First-principles data

| compound | symmetry | system | theory | remark | result | expt. |
|---|---|---|---|---|---|---|
| MgPbCdCuTe4 | P2/m | - | DFT-HSE06 | - | electronic density of states near the Fermi level (within about 0.2 eV) 0.403 states/eV per atom | - |
| Ga2S2Te | Cc | +3% [100] uniaxial strain, lateral dimensions fixed | B1WC | - | calculated band gap 2.65 eV | - |
| barium calcium arsenide (Ba3Ca2As4) | C2/m | - | DFT-r2SCAN | - | V/N 32.9 Å³ per atom | - |
| YHSSe | P21/m | - | MACE-MPA-0 (machine-learned potential) | - | highest Gamma-point phonon wavenumber of the calculated cell 2542 cm^-1 | - |
| barium platinum selenide (Ba2PtSe) | P4/mmm | - | PET-MAD-S 1.6+D3(BJ) (machine-learned potential) | - | shear modulus (VRH average) 22.79 GPa; E_Hill 57.84 GPa; elastic stiffness coefficient c11 73.01 GPa; elastic stiffness coefficient c12 40.60 GPa; elastic stiffness coefficient c13 13.39 GPa; elastic stiffness coefficient c33 94.86 GPa | - |
| Mn-Pd compound MnPd | Cmmm | - | DFT-HSE06 | not the ground state; doubtful: it relaxed to a cell whose proportions differ from the given one's by over 8% | calculated band gap 0.00 eV | MnPd (P4/mmm): band gap = 0 eV (metallic, no gap) |
| Mg2Cd3Se3Te2 | R3m | uniaxially strained by -3.6% along [0001] | DFT-r2SCAN | - | energy difference ΔE with respect to the unstrained lattice 6.855 meV atom⁻¹; uniaxial stress (+ tensile, − compressive) -1.950 GPa | - |
| lanthanum nickel zinc silicide (La2NiZnSi2) | Pmm2 | with the lattice vectors of Y2NiZnSi2 | DFT-r2SCAN | - | electronic density of states near the Fermi level (within about 0.2 eV) 0.591 states/eV per atom; Drude ħω_p (rms average over x, y and z) 2.962 eV; ρ_0λ averaged over transport directions 19.78 10⁻¹⁶ Ω m² | - |